Computed values

| formula | symmetry | case | method | remark | isotropic hyperfine constant a(²⁹Si) [MHz] | ²⁹Si anisotropic HFCC A_aniso (A∥ = A_iso + 2A_aniso) [MHz] |
|---|---|---|---|---|---|---|
| 4H-silicon carbide | - | Sc at the Si position complexed with vanadium at the Si position, 4H polytype, charge -1, spin 1/2, on the quasi-cubic site of Si and the quasi-cubic site of Si, about C1 symmetry, nucleus: Si with 4 C at 1.87 to 1.90 Å, 3.05 Å from the atom with the most spin, mean of 2 alike | DD-PBE0 on HSE06 geometries | the isotropic part lacks core polarization | -32.0 | -1.58 |
| diamond cubic Si | Fd-3m | Au on Si's site next to Ga on Si's site, charge -1, spin 1/2, about Cs symmetry, nucleus: Si with 4 Si at 2.36 Å, 3.83 Å from the atom with the most spin, mean of 2 alike | PBEsol on HSE06 geometries | the isotropic part lacks core polarization | -26.8 | -3.85 |